Simulation summary

Q: What does r2SCAN give for an O atom (bonded to 3 In and 1 Ga; 2.75 Å from the defect) at an O vacancy (charge +2; the missing O was bonded to 3 Ga; nearest metals Ga at 1.6 Å, Ga at 2.1 Å, Ga at 2.7 Å, Ga at 2.7 Å and In at 3.2 Å) in amorphous InGaZnO4 (cooled at 3 K/ps) (remark: not checked against measurements; a learned potential made the glass; includes a lasting rearrangement of the glass; without the cell's charged background, about 0.2 eV higher per unit of positive charge; with the core hole its sign may differ)?
A: The initial-state chemical shift of the O 1s binding energy from its mean in the defect-free film is 0.67 eV and the O 1s BE shift (initial state only, same atom, defective minus pristine) is -0.20 eV.